Computed values

When Zr substituting for Al in AlB2 [P6/mmm] (1 in 18) is calculated with HSE06, the D(E) averaged from about 0.4 eV below to about 0.4 eV above EF is 0.090 states/eV per atom.
We ran r2SCAN on a neutral missing phosphorus atom (V_P) (4-fold site) in tetragonal Y2Ir4CuP3 [P-4m2, No. 115] (calculated in a cell of 40 atoms) and found that its D(E) averaged from about 0.4 eV below to about 0.4 eV above EF is 0.340 states/eV per atom.
When Ca substituting for Sr (site 2 of 2) in Sr2CuSi [R3m] (1 in 26) is calculated with HSE06, the D(E) averaged from about 0.4 eV below to about 0.4 eV above EF is 0.528 states/eV per atom.
We ran PBEsol on monoclinic ordered Hf0.5Zr0.5Nb2MoB4 [P2/m, No. 10] and found that its D(E) averaged from about 0.4 eV below to about 0.4 eV above EF is 0.258 states/eV per atom and its ZrNb2MoB4–HfNb2MoB4 mixing energy (R-3m endmembers as reference) is 0.180 meV atom⁻¹.